C6H6_ad + O_ad → cyclo[CCHCHCHCHCH]_ad + OH_ad on Ru(10-15) by harmonic transition-state theory on rev-vdW-DF2 (remark: this method missed its lab check on barriers) → log10 k_fwd (s⁻¹ per site, unit coverages) at 200 °C -0.8, log10 k_fwd (s⁻¹ per site, unit coverages) at 300 °C 1.6, log10 k_fwd (s⁻¹ per site, unit coverages) at 400 °C 3.2, common logarithm of the rate constant of the back reaction in s⁻¹ per site, at 300 °C and unit coverages 2.5
the reaction MoCl2* → MoCl* + Cl* on Mo(321) by harmonic transition-state theory on RPBE//rev-vdW-DF2 → lg(k_fwd/s⁻¹) at 200 °C 11.5, lg(k_fwd/s⁻¹) at 300 °C 11.7, lg(k_fwd/s⁻¹) at 400 °C 11.9, common logarithm of the rate constant of the back reaction in s⁻¹ per site, at 300 °C and unit coverages 7.4